Computed values

We ran r2SCAN on Cu_i at the P core of the full 60° dislocation in InP (F$\bar{4}$3m, no. 216) (Burgers vector 1/2⟨110⟩, line along ⟨110⟩, glide plane (111), core structure: glide set, with a 5/7 ring and a single period, one defect per 16.7 Å of line) (remark: this method missed its lab check in Si; includes the potential of a charged line, which depends on the cell) and found that its dislocation binding energy of the defect with charge +1, positive if attractive is 1.46 eV.

We ran HSE06 on r²SCAN geometries on O interstitial at the C-core 30° basal Shockley partial dislocation in SiC (P6$_{3}$mc, no. 186) (4H polytype, Burgers vector 1/3⟨1-100⟩, line along ⟨11-20⟩, glide plane (0001), core structure: glide set, with its core atoms paired along the line, one defect per 12.3 Å of line) (remark: the same calculation in r2SCAN missed its lab check in Si; the core shifts or is rebuilt, so it depends on the defects' spacing) and found that its dislocation binding energy of the defect with charge 0, positive if attractive is 2.38 eV and its dislocation binding energy of the defect with charge -2, positive if attractive is 3.56 eV.